According to PBEsol on r²SCAN+rVV10 geometries, rutile-type TiO2 with 2 substitutional Al on the Ti sublattice and 1 vacancy on the O sublattice per 16-formula-unit cell (lowest-energy configuration found, (110) film strained 50% of the way to the IrO2 lattice, space group Cm, ideal rutile axes with a ≤ b) (remark: this method missed its lab check; the rutile cell can't hold a distortion that may lower it; for one orientation of the dopants) has an optical permittivity along a of 6.32, an optical permittivity along b of 6.32 and an optical permittivity along c of 7.32.

At the PBEsol level, perovskite CaTiO3 with 7 Hf for Ti in 8 formula units (one quasi-random cell, stress-free, space group P-1, pseudocubic axes a ≤ b ≤ c) (remark: the same calculation in PBEsol on the r2SCAN+rVV10 structure missed its lab check) shows an optical permittivity along a of 4.59, an optical permittivity along b of 4.65 and an optical permittivity along c of 4.67.

At the LDA level, rutile TiO2 with 1 Ti replaced by Al and 1 O by F in a supercell of 8 formula units (most stable configuration found, (101)-oriented film pseudomorphic on RuO2, P1 symmetry, axes of the ideal rutile cell) (remark: the same calculation in PBEsol on the r2SCAN+rVV10 structure missed its lab check; for one orientation of the dopants) shows an optical permittivity along a of 6.55, an optical permittivity along b of 6.37 and an optical permittivity along c of 7.45.

At the PBEsol level, anatase TiO2 with 1 Be for Ti and 1 O vacancy in 8 formula units (lowest arrangement found, stress-free, space group P1, the ideal anatase cell's axes a ≤ b) (remark: the same calculation in PBEsol on the r2SCAN+rVV10 structure missed its lab check) shows an optical permittivity along a of 5.86, an optical permittivity along b of 5.27 and an optical permittivity along c of 5.46.

According to PBEsol, perovskite CaTiO3 with 1 Ga for Ti and 1 interstitial H in 8 formula units (lowest arrangement found, stress-free, space group P1, pseudocubic axes a ≤ b ≤ c) (remark: the same calculation in PBEsol on the r2SCAN+rVV10 structure missed its lab check) has an optical permittivity along a of 5.79, an optical permittivity along b of 5.83 and an optical permittivity along c of 5.74.

According to LDA, Zr-substituted perovskite BaTiO3 (5 Zr on Ti sites per 8 formula units) (single SQS realization in space group Pm, no external stress, a ≤ b ≤ c in the pseudocubic frame) (remark: the same calculation in PBEsol on the r2SCAN+rVV10 structure missed its lab check; functionals give different space groups) has an optical permittivity along a of 5.38, an optical permittivity along b of 5.21 and an optical permittivity along c of 5.21.

At the LDA level, Ruddlesden-Popper Sr4Ti3O10 ((001) film at +0.5% biaxial strain, space group Cmce, the ideal Ruddlesden-Popper cell's axes a ≤ b) (remark: the same calculation in PBEsol on the r2SCAN+rVV10 structure missed its lab check; its symmetry isn't settled) shows an optical permittivity along a of 5.75, an optical permittivity along b of 5.75 and an optical permittivity along c of 5.55.

According to PBEsol on r²SCAN+rVV10 geometries, rutile TiO2 with 4 Al for Ti and 2 O vacancies in 12 formula units (lowest arrangement found, stress-free, space group Pmma, the ideal rutile cell's axes a ≤ b) (remark: this method missed its lab check) has an optical permittivity along a of 5.05, an optical permittivity along b of 5.05 and an optical permittivity along c of 5.98.